- AuK5Cl4 (space group C2/m), substitutional Ba impurity at the K site (next to 6 Cl), 1 out of 25: r2SCAN+D3(BJ) (remark: doubtful) net spin magnetisation per cell 0.498 Bohr magnetons, largest atomic spin magnetic moment 0.018 Bohr magnetons